Calculated properties

Q: What does rev-vdW-DF2 give for the reaction ZrF4* + SiCl3* → ZrF3* + SiCl3F* on Si-terminated ZrSi2(021) (axes c < a < b) (remark: this method missed its lab check; further bonds break past the saddle)?
A: The activation energy Ea (reference: reactants adsorbed separately) is 1.14 eV.

Task: estimate the rev-vdW-DF2 result for the reaction Ru(dmpd)2* + H* → Ru(dmpd)* + Hdmpd* on Ru(0001) precovered with 10.1 H per nm² (1.59 nm² cell, Hdmpd: 2,4-dimethyl-1,3-pentadiene, dmpd: 2,4-dimethylpentadienyl) (remark: this method missed its lab check on clean surfaces' barriers; the barrier may be far too high, as the path may not begin at the reactant's lowest pose; the layer rearranges into a higher form than its reference, and a lower one may exist; the search may have missed a lower arrangement of the layer; the path may rise further; a lower path may have been missed; only an estimate, as no saddle converged).
Answer: activation energy Ea (reference: reactants adsorbed separately) 1.25 eV

Q: What does RPBE//rev-vdW-DF2 give for the reaction CHC(CF3)O* + O* → CC(CF3)O* + OH* on Rh(100)?
A: The activation energy Ea (reference: reactants adsorbed separately) is 0.86 eV.

Task: estimate the rev-vdW-DF2 result for the reaction Ir(MeCp)(cod)* + O* → Ir(MeCp)* + cyclo[CH(O)CH2CH2CHCHCH2CH2CH]* on Ir(100) (cod: 1,5-cyclooctadiene) (remark: this method missed its lab check; the path may rise further; only an estimate, as no saddle converged; further bonds break past the saddle).
Answer: activation energy Ea (reference: reactants adsorbed separately) 2.34 eV